DFT results

InMe3 adsorbed on bare InP(110), coverage 0.68 per nm², intact
functional: r²SCAN+rVV10
remark: partly dissociated, with a bond stretched by over 18%; at best metastable, as a reacted form is lower in r2SCAN+rVV10
shortest In-P bond length between adsorbate and surface: 2.61 Å
shortest C-In bond length between adsorbate and surface: 2.24 Å
maximum change in In–C bond length upon adsorption: 0.487 Å